Formula; Space group; System; Functional; Remark; Result
anatase TiO2; I4_1/amd; diffusion of interstitial Cl, q=-1; r²SCAN; -; "migration barrier in the (0 0 1) plane 0.61 eV; upper limit of the migration energy for three-dimensional diffusion 0.72 eV"
corundum Al2O3; -; diffusion of interstitial As, q=-1; RPA+ on r²SCAN's orbitals; this method missed its lab check; barrier to long-range migration in 3D 1.41 eV
hexagonal BN; P6_3/mmc; diffusion of interstitial O, q=0; HSE; -; migration barrier in the (0 0 1) plane 0.87 eV
4H-SiC; P6_3mc; diffusion of interstitial F, q=-1; r²SCAN; -; "migration barrier in the (0 0 1) plane 2.44 eV; upper limit of the migration energy for three-dimensional diffusion 3.90 eV"
zinc blende ZnS; F-43m; diffusion of interstitial Mg, q=+2; HSE; -; E_mig for 3D diffusion 0.94 eV
monoclinic HfO2; P2_1/c; diffusion of interstitial Ti, q=+4; r²SCAN; -; "migration barrier along [1 0 1] 2.39 eV; upper limit of the migration energy for three-dimensional diffusion 2.65 eV"
GaN; -; V_Ga-mediated Sc_Ga diffusion, q=-3; RPA+ on r²SCAN's orbitals; this method missed its lab check; migration barrier in the (0 0 1) plane 2.28 eV
Si; -; diffusion of interstitial Ar, q=0; r²SCAN; -; barrier to long-range migration in 3D 1.18 eV
rutile SnO2; P4_2/mnm; diffusion of interstitial Br, q=+1; r²SCAN; -; "migration barrier along [0 0 1] 0.42 eV; upper limit of the migration energy for three-dimensional diffusion 0.75 eV"
monoclinic ZrO2; P2_1/c; diffusion of interstitial Zn, q=0; HSE; -; migration energy along at least the [0 1 0] direction 2.65 eV
InP; -; diffusion of interstitial Pd, q=0; r²SCAN; -; barrier to long-range migration in 3D 0.58 eV
Y2O3; Ia-3; Zn migration by the interstitial mechanism, bixbyite, charge 0; HSE; In r2SCAN a form with the displaced host atom further from the guest, or the host further rearranged, lies up to 0.4 eV below the lowest compact form; E_mig for 3D diffusion 0.30 eV